Computed values

Na2TaBiO6 in R3; PBEsol; Hill shear modulus: 67.26 GPa; polycrystalline Young's modulus (Hill): 172.0 GPa; elastic constant C11: 235.9 GPa; elastic constant C12: 69.67 GPa
RuCuAl4 in P4/mmm, point defect v_Cu[0], 24-atom supercell, elemental reference states; optB86b-vdW (remark: doubtful: it includes the strain energy of another functional's geometry); formation enthalpy: 0.97 eV
YWN3 in Pm, point defect Si_N (site 2 of 3), sublattice concentration 1/21; r2SCAN; unit-cell parameter a: 4.030 Å; cell length b: 3.655 Å; c-axis length: 5.488 Å; average distance from the dopant site to its nearest neighbor: 1.782 Å; change in cell volume per atom: -0.327 %
ordered Rb0.4Na0.6Br in C2/m; PET-OMat-S (machine-learned potential); bulk modulus B: 14 GPa
Y4FeGa12 in Im-3m, point defect v_Y[0], 34-atom supercell, elemental reference states; r2SCAN+rVV10 (remark: doubtful: it includes the strain energy of another functional's geometry); formation enthalpy: 3.53 eV
Zr2PtSi2 in P4/mbm, (100) face, slab thickness = 6.3 Å; PBEsol (remark: doubtful: the gap is so narrow that the bands may be crossed or inverted); theoretical smallest valence-to-conduction band gap at the same k-point: 0.304 eV
Sr2FeAs2O6 in C2/m; HISS (remark: doubtful); theoretical maximum gap around the Fermi energy: 4.212 eV
Hf4Pd2Ag3Au3 in I4mm; MACE-MPA-0 (machine-learned potential); bulk modulus B: 153 GPa
Ti4FeNi, film with its surfaces parallel to the (110) planes, about 8 Å thick, with chromium in place of the outermost iron; HSE06; theoretical E_gap: 0.00 eV
ordered Mg0.625Zn0.375O in P3m1, point defect v_O[0] (site 1 of 8), 48-atom supercell, elemental reference states; HSE06 (remark: doubtful: it includes the strain energy of another functional's geometry); formation enthalpy: 4.53 eV
Sc2InAlC in P4/mmm, point defect Sn_In, sublattice concentration 1/6; PBEsol; substitution energy E_sub: -0.42 eV
Mn2Co in I41/amd, (001) face, slab thickness = 20.8 Å; PBEsol (remark: not the ground state; doubtful); surface energy per unit area: 3.02 J m-2
HfZr2TiS2O6 in C2; rMS-RPBEl (remark: doubtful: the cell and its end members may not have kept one structure); energy of mixing ΔE_mix (reference states: HfZr2TiO8 and HfZr2TiS8, both in space group C222): 203.8 meV atom⁻¹
LaRhPF in P4/nmm, (100) face, slab thickness = 9.7 Å; SG4; average DOS within approximately ±0.2 eV of the Fermi level: 0.305 states/eV per atom
LiAgSb2O4 in Pm; PBEsol; average electronic part of the relative permittivity: 5.551; n_avg (long-wavelength limit, mean over directions): 2.356
Sc4PtCu2Ga in R-3m, point defect Y_Sc (14-fold site), sublattice concentration 1/16; HSE06; substitution energy E_sub: 0.27 eV